Calculated properties

Crystal; Symmetry; System; Functional; Remark; Result
amorphous SiO2 film surface with an areal OH density of 4.1/nm²; -; inhibitor layer of bis(dimethylamino)dimethylsilane (bound by SiMe2(NMe2)2 + H* → SiC4H12N* + C2H7N), grafting density 0.7 molecules/nm², 1.45 nm² simulation cell; r2SCAN+rVV10; "one patch of a glass that a learned potential made; the slab has a lower form"; "fraction of the surface covered by the molecules' van der Waals spheres 0.25; diameter of the widest opening 9.5 Å; mean height of the molecules' top atoms above the surface 3.2 Å"
Si2N2O; Cmc21; vacancy–nitrogen complex (V_O–N_O), charge 0, spin 1/2, about Cs symmetry, nucleus: Si with 1 O at 1.63 Å and 3 N at 1.72 Å, 4.16 Å from the atom with the most spin, mean of 2 alike; HSE06 hybrid DFT; the isotropic part lacks core polarization; "principal ²⁹Si hyperfine value (smallest in size) -5.40 MHz; principal ²⁹Si hyperfine value (middle in size) -5.56 MHz; principal ²⁹Si hyperfine value (largest in size) -7.94 MHz"
bare anatase TiO2(101); -; ordered monolayer of the amine C18H39N (R-NH2 → RNH2*, R = octadecyl); r2SCAN+rVV10 on rev-vdW-DF2 geometries; this kind of calculation missed its lab check; packing density with the lowest energy per molecule (out of 2.58, 3.45 and 5.17) 2.58 molecules/nm²
CH2CCHC(CH2)OH/ScSi(010) (Sc/Si-terminated, axis convention c < a < b); -; -; optB88-vdW//rev-vdW-DF2; the same calculation in rev-vdW-DF2 missed its lab check; "adsorption energy (negative if bound) -3.10 eV; formation energy (against CH4(g), H2O(g) and H2(g)) 4.56 eV"
underdense amorphous InGaZnO4 of density 4.75 g/cm³; -; "O atom (of a hydroxyl; neighbours Zn at 2.11 Å (which has 4 O), In at 2.24 Å (5 O), Zn at 2.25 Å (4 O); H at 0.975 Å; 0.98 Å from the defect) at interstitial H (charge +1; as a hydroxyl; nearest metals Zn at 2.4 Å, Zn at 2.4 Å, Ga at 2.7 Å, In at 2.9 Å and Zn at 3.4 Å)"; r2SCAN ΔSCF; "a learned potential made the glass; without the cell's charged background, about 0.2 eV higher per unit of positive charge"; core-level O 1s binding-energy shift (relative to its element's mean in the defect-free film) 1.39 eV
TiSi2; Fddd; vacancy-mediated migration of lanthanum, replacing silicon, paired with a vacancy on the Si sublattice, a shortest and c longest axis, rich limits from elemental solids or vacancy formation energy falling to zero, secondary compounds ignored; r2SCAN meta-GGA; "this method missed its lab check; may not be converged with the cell's size; diffusion in real samples may be far faster"; "activation energy of diffusion with equilibrium vacancies (Ti-rich) 1.88 eV; activation energy of diffusion with equilibrium vacancies (Si-rich) 2.67 eV"
amorphous Al2O3 film surface with an areal OH density of 7.2/nm²; -; "Mo(CO)6 adsorbed on a full inhibitor layer of aniline (bound by aniline + OH* → C6H6N* + H2O; 4.5 per nm²), less one molecule per cell,, 1.11 nm² surface unit cell"; r2SCAN+rVV10; "not checked against measurements; one patch of a glass that a learned potential made; the slab has a lower form"; molecular adsorption energy (negative if bound) -0.48 eV
Pd at the coincidence interface of Mo(001) with TiN(001); -; one solute atom per 0.79 nm², matched at 8:9 surface cells, rotated by 45°, TiN strained by -0.7% and -0.7%; DFT (PBEsol); "the same calculation in r2SCAN missed its lab check; an idealized interface, with no sites tried inside the TiN"; Rice-Wang change in the work of separation per solute atom (negative if embrittling) (solute on the Mo fracture surface) 0.60 eV
bond scission in a free CoCl2(AsH3) molecule to form CoCl2 and AsH3; -; -; r2SCAN-D4//ωB97X-D3(BJ); not checked against measurements; bond dissociation energy at 0 K 0.59 eV
AlCl3 on a suspended single layer of MoSe2; -; non-dissociative adsorption, θ = 0.66 nm⁻²; r2SCAN+rVV10; -; "shortest bond from adsorbate Al to surface Se 2.65 Å; largest change in Al-Cl bond length on adsorption 0.032 Å"
Rh6/Mo(110); -; most stable 3D or vertical isomer; r2SCAN+rVV10; -; "shortest Rh-Rh distance within the cluster 2.49 Å; shortest distance to a surface Mo atom 2.42 Å; net Bader charge on the cluster -2.50 e; net Hirshfeld spin moment on the cluster 0.0 μB; adhesion energy against the free cluster frozen in this shape (positive if bound) 19.81 eV"
reaction dmpd* → CH3C(CH)CHC(CH2)CH3* + H* on Ru(0001); -; dmpd: 2,4-dimethylpentadienyl; r2SCAN+rVV10//rev-vdW-DF2; not checked against measurements; reaction energy (each species adsorbed separately) -0.46 eV
the reaction SiFI2* → SiFI* + I* on Co/Si-terminated CoSi(100); -; -; RPBE//rev-vdW-DF2; -; activation barrier from the adsorbed reactant 0.23 eV
gas-phase reaction InBr3(NH2Me) → InBr3 + MeNH2; -; -; ωB97M-V//PBE0-D3(BJ); this method missed its lab check; "bond dissociation enthalpy at 298 K 128.1 kJ/mol; Gibbs energy of reaction at 298 K and 1 bar 83 kJ/mol; Gibbs energy of reaction at 500 K and 1 bar 51 kJ/mol; Gibbs energy of reaction at 700 K and 1 bar 19 kJ/mol"
Ti_W in a-W4N; -; averaged over sites; PBEsol on r2SCAN geometries; "not checked against measurements; a learned potential made the glass; other atoms move most in some hops; sites were chosen for an easy hop of the host's atom"; barrier to hop into a neighbouring W vacancy 0.35 eV
gas-phase reaction Ti(OtBu)4 + H2O → Ti(OH)(OtBu)3 + tBuOH; -; -; ωB97M-V//PBE0-D3(BJ); "not checked against measurements; the barrier from the reactants' complex may be much higher"; "activation enthalpy at 298 K (one step, from separated reactants) 21.6 kJ/mol; Gibbs energy of activation at 298 K and 1 bar (one step, from separated reactants) 74 kJ/mol; Gibbs energy of activation at 500 K and 1 bar (one step, from separated reactants) 110 kJ/mol; Gibbs energy of activation at 700 K and 1 bar (one step, from separated reactants) 144 kJ/mol"
freestanding Hf0.5Zr0.5O2 membrane with (001) faces and 4 cation layers, derived from the tetragonal P42/nmc polymorph; -; indexed on a 3.6 × 3.6 × 5.2 Å cell, Hf and Zr in alternate planes, in-plane lattice relaxed, with areas as cut, bare; r2SCAN+rVV10; "not checked against measurements; the film left that phase as it relaxed, and what it became depends on the search"; "mean cation Bader charge in cation layer 1 (counted from the surface, mean of both faces) 2.61 e; mean cation Bader charge in cation layer 2 (counted from the surface, mean of both faces) 2.65 e"
SiO2 on (110)-oriented Si; -; "Si vacancy (charge -2; 6.7 Å into the Si from the interface; nearest its centre are Si at 1.2 Å, Si at 2.1 Å and Si at 2.1 Å) in a stack"; PBEsol on HSE06 geometries; "atoms' shifts narrowly missed their lab check; one small model of the interface"; "initial-state Si 2p binding-energy shift caused by the defect (mean over 2 atoms 3.6 Å from the defect's centre) -0.37 eV; initial-state Si 2p binding-energy shift caused by the defect (mean over 2 atoms 3.8 Å from the defect's centre) -0.66 eV; initial-state Si 2p binding-energy shift caused by the defect (mean over 4 atoms 3.9 Å from the defect's centre) -0.64 eV; initial-state Si 2p binding-energy shift caused by the defect (one atom 4.3 Å from the defect's centre) -0.51 eV"
LuNi; Pnma; r²SCAN geometry, b < c < a setting; r2SCAN + Boltzmann transport with a constant relaxation time; "this method missed its lab check on Hall coefficients for a constant mean free path; a component's sign depends on the scattering that is assumed; so anisotropic that a polycrystal's value can lie far from the mean"; "ordinary weak-field Hall coefficient at 295 K (negative if electron-like) (field along a) 1.45 ×10⁻¹⁰ m³/C; ordinary weak-field Hall coefficient at 295 K (negative if electron-like) (field along b) -0.570 ×10⁻¹⁰ m³/C; ordinary weak-field Hall coefficient at 295 K (negative if electron-like) (field along c) 2.16 ×10⁻¹⁰ m³/C; ordinary weak-field Hall coefficient at 295 K (negative if electron-like) (averaged over directions) 1.01 ×10⁻¹⁰ m³/C"
N on O's site in amorphous In-Ga-Zn oxide (In:Ga:Zn = 1:3:2); -; at an O site originally bonded to Ga at 1.79 Å, Zn at 1.94 Å, Zn at 2.10 Å, In at 2.41 Å; HISS; "a learned potential made the glass; not checked against measurements, and a related check on crystals missed; a single hole may be bound too weakly; one site in one model; includes a lasting rearrangement of the glass"; effective correlation energy U -0.02 eV
amorphous HfO2 film surface with an areal OH density of 6.7/nm²; -; "HfCl4 adsorbed on a full inhibitor layer of iodoethane (bound by EtI → C2H5* + I*; 1.7 per nm²), in-plane cell area 1.19 nm², pressure of the gas 10 Pa"; transition-state theory on r2SCAN+rVV10; "not checked against measurements; one patch of a glass that a learned potential made; with estimated vibrations"; log10 of the equilibrium fractional coverage by the intact molecule, ignoring reactions (250 °C) 0.0
SiHCH3(a) → CH3(a) + SiH(a) on the copper (111) surface; -; -; RPBE//rev-vdW-DF2; -; activation barrier from the adsorbed reactant 1.35 eV
CaSi2; R-3m; interstitial C; LAK + defect scattering theory; "not checked against measurements; a host atom left its site as it relaxed"; residual resistivity in the dilute limit (averaged over directions) 162 μΩ cm per at.%
the third intermediate in the aqueous cleavage of the Si-N bond of Si(NH2)(OH)2-NH2 (a cluster model of silicon nitride) by acid hydrolysis with H3O⁺; -; "3 further explicit waters, etchant at 1 mol/L, associative path; at this point: adduct"; ωB97M-V/SMD//B3LYP-D4; -; "Si-N Wiberg bond order (bond to the leaving group) 0.44; intrinsic atomic orbital charge on the central Si 1.85 e; intrinsic atomic orbital charge on the leaving N -0.77 e"